First-principles data

Compound  Space group  Theory  Remark  Magnetic moment per atom [μB/atom]
YAlSe3  Ama2  r2SCAN+rVV10  -  0.00
MgZn7Se8  F-43m  HSE06  -  0.00
rhombohedral Bi1 In1 Mg2 O6  R3  r2SCAN  -  0.00
orthorhombic Ca3 Pt1 Sr1  Cmmm  r2SCAN  -  0.00
tetragonal Ca1 Sb1 Zr1  P4/nmm  r2SCAN  -  0.00
orthorhombic Hg1 Sb1 Te3 Tl1  Cmc21  r2SCAN+rVV10  -  0.00
C15 LaPt2  Fd-3m  r2SCAN  -  0.00
rhombohedral N5 Sc1 Ti4  R-3m  r2SCAN  -  0.00
hexagonal C2 Hf3 Pb1  P63/mmc  r2SCAN  -  0.00
cubic In1 Pt1 Ti6  Fm-3m  r2SCAN  the magnetic order is undecided  0.00
Cs2AsTe3  P21/c  HSE06  -  0.00
La2Ni4AlSi3  P4mm  r2SCAN  -  0.00
Ti2Ta2NbC5  R3m  r2SCAN  -  0.00
Ca2FeH6  Fm-3m  r2SCAN+rVV10  -  0.00
orthorhombic As1 Ge1 P1 Zn1  I212121  r2SCAN  -  0.00
orthorhombic Al1 Hf1 Mo1  Amm2  r2SCAN  -  0.00
4Ha-tantalum diselenide  -  vdW-DF3-opt2  -  0.00
tetragonal Ge1 K2 Mg1 Se4  I-42m  r2SCAN+rVV10  -  0.00
HfZrC  Imma  PBEsol  -  0.00
triclinic Li4P2O7 (lithium pyrophosphate)  P-1  HSE06  -  0.00
ThO2  Fm-3m  r2SCAN  -  0.00
triclinic Mg1 O10 V4  P-1  r2SCAN+U  -  0.00
PbCdF6  R-3  r2SCAN  -  0.00
orthorhombic Er2S3 (erbium(III) sulfide)  Pnma  HSE06  4f moments left out  0.00
Ag2CuAsSe4  I-4  r2SCAN  -  0.00
triclinic K1 Se16 Ti12  P-1  r2SCAN  -  0.00
cubic Ca1 Mg1  Pm-3m  r2SCAN+rVV10  -  0.00
cubic Ir1 K1 O3  Pm-3m  r2SCAN  -  0.39
rhombohedral Mg1 O3 Pt1  R3c  r2SCAN  -  0.00
tetragonal In2 Pb1 Y1  P4/mmm  r2SCAN  -  0.00
cubic Co4 S8 Sn1  F-43m  r2SCAN  -  0.00
tetragonal Li1 Mg1 O4 Sb1  P4122  r2SCAN+rVV10  -  0.00